At the MACE-MPA-0 (machine-learned potential) level, SiSe$_{2}$ in P2$_{1}$/c (-3% strain along [010], no Poisson relaxation) shows a total energy per atom referenced to zero strain of 2.527 meV atom⁻¹ and a uniaxial stress σ (positive in tension) of -0.989 GPa. At the DFT (PBEsol) level, Sr$_{2}$GeO$_{4}$ in Fddd (-0.8% uniaxial strain parallel to [100]) shows a total energy per atom referenced to zero strain of 0.442 meV atom⁻¹ and a uniaxial stress σ (positive in tension) of -0.964 GPa. At the MEAM (force field) level, V$_{11}$Co in Immm (+2.4% uniaxial strain parallel to [001]) shows a total energy per atom referenced to zero strain of 3.217 meV atom⁻¹ and a uniaxial stress σ (positive in tension) of 3.184 GPa. At the PET-OMAD-S (machine-learned potential) level, TlSe-type In$_{0.5}$Ga$_{0.5}$Se (+1.6% uniaxial strain parallel to [110]) shows a total energy per atom referenced to zero strain of 0.630 meV atom⁻¹ and a uniaxial stress σ (positive in tension) of 0.503 GPa. At the DFT (PBEsol) level, Fe$_{4}$NiGa$_{2}$ in R-3m ((0001) biaxial strain, ε = +0.75%) (remark: doubtful) shows a total energy per atom referenced to zero strain of 1.721 meV atom⁻¹. At the N12 level, D019 Ti$_{3}$Al ((11-20) biaxial strain, ε = -0.5%) shows a total energy per atom referenced to zero strain of 0.641 meV atom⁻¹ and a mean in-plane normal stress in the tension-positive convention of -1.023 GPa. At the r2SCAN meta-GGA level, IrIn$_{6}$O$_{12}$ in R-3 (+1% strain along [0001], no Poisson relaxation) shows a total energy per atom referenced to zero strain of 0.796 meV atom⁻¹ and a uniaxial stress σ (positive in tension) of 2.591 GPa. At the Stillinger-Weber (force field) level, Cd$_{4}$SSe$_{2}$Te in P-4m2 (-1% uniaxial strain parallel to [001]) shows a total energy per atom referenced to zero strain of 0.545 meV atom⁻¹ and a uniaxial stress σ (positive in tension) of -0.609 GPa. According to PET-OMat-S (machine-learned potential), Sn$_{4}$S$_{6}$SeTe in R3m (+3.6% [11-20]/[0001] shear strain) has a total energy per atom referenced to zero strain of 2.179 meV atom⁻¹ and a shear stress of 0.752 GPa. At the MACE-MPA-0 (machine-learned potential) level, zinc-blende Si$_{0.5}$Ge$_{0.5}$ in F-43m (-1.2% uniaxial strain parallel to [001]) shows a total energy per atom referenced to zero strain of 0.768 meV atom⁻¹ and a uniaxial stress σ (positive in tension) of -0.931 GPa. At the r2SCAN meta-GGA level, BaSb$_{3}$ in P2$_{1}$/c ((001) biaxial strain, ε = -3.6%) shows a total energy per atom referenced to zero strain of 12.98 meV atom⁻¹ and a mean in-plane normal stress in the tension-positive convention of -1.520 GPa. According to PET-OMat-S (machine-learned potential), Ba$_{8}$Sn$_{3}$GeP$_{8}$ in P1 ((001) biaxial strain, ε = -2.4%) has a total energy per atom referenced to zero strain of 8.144 meV atom⁻¹ and a mean in-plane normal stress in the tension-positive convention of -1.783 GPa. At the r2SCAN+rVV10 level, Sn$_{2}$Ge$_{2}$SeTe$_{3}$ in Pm (+1.6% uniaxial strain parallel to [010]) shows a total energy per atom referenced to zero strain of 0.964 meV atom⁻¹ and a uniaxial stress σ (positive in tension) of 0.679 GPa. According to MACE-MPA-0 (machine-learned potential), AuGeSb in F-43m (+1% uniaxial strain parallel to [110]) has a total energy per atom referenced to zero strain of 0.108 meV atom⁻¹ and a uniaxial stress σ (positive in tension) of 0.141 GPa. At the CHGNet 0.3.0 (machine-learned potential) level, Hg3MgS4 in Amm2 (+2.4% shear strain between [001] and [010]) shows a total energy per atom referenced to zero strain of 0.545 meV atom⁻¹ and a shear stress of 0.254 GPa. At the DFT (PBEsol) level, BiTeS in C2/m (+1% biaxial strain in the (001) plane) shows a total energy per atom referenced to zero strain of 1.080 meV atom⁻¹ and a mean in-plane normal stress in the tension-positive convention of 0.587 GPa. According to DFT (PBEsol), orthorhombic antiperovskite Sr$_{3}$SiO (+1.5% [100]/[010] shear strain) has a total energy per atom referenced to zero strain of 0.657 meV atom⁻¹ and a shear stress of 0.560 GPa. According to r2SCAN meta-GGA, Sr$_{3}$Mg$_{2}$P$_{4}$ in C2/m (+2% biaxial (100) strain at constant perpendicular cell length) has a total energy per atom referenced to zero strain of 7.445 meV atom⁻¹ and a mean in-plane normal stress in the tension-positive convention of 2.400 GPa. At the DFT (PBEsol) level, InBr in Cmcm (-1.5% biaxial strain in the (010) plane) shows a total energy per atom referenced to zero strain of 2.344 meV atom⁻¹ and a mean in-plane normal stress in the tension-positive convention of -0.693 GPa. At the DFT (PBEsol) level, Ga$_{2}$S$_{2}$Te in I4$_{1}$md (+0.5% uniaxial strain parallel to [100]) shows a total energy per atom referenced to zero strain of 0.063 meV atom⁻¹ and a uniaxial stress σ (positive in tension) of 0.265 GPa. At the MEAM (force field) level, CoPt$_{2}$ in I4/mmm ((001) biaxial strain, ε = +2%) shows a total energy per atom referenced to zero strain of 9.246 meV atom⁻¹ and a mean in-plane normal stress in the tension-positive convention of 5.146 GPa. At the MACE-MPA-0 (machine-learned potential) level, La2Au6Al in P-3m1 (-0.8% uniaxial strain along [0001]) shows a total energy per atom referenced to zero strain of 0.199 meV atom⁻¹ and a uniaxial stress σ (positive in tension) of -0.366 GPa. According to PET-MAD-S 1.6 (machine-learned potential), In$_{3}$Ga$_{3}$P$_{5}$As in P3m1 (+2% strain along [1-100], no Poisson relaxation) has a total energy per atom referenced to zero strain of 3.502 meV atom⁻¹ and a uniaxial stress σ (positive in tension) of 2.369 GPa. According to HISS, IrCu$_{4}$Ag in P3m1 (+2% uniaxial strain parallel to [11-20]) has a total energy per atom referenced to zero strain of 1.507 meV atom⁻¹ and a uniaxial stress σ (positive in tension) of 2.627 GPa.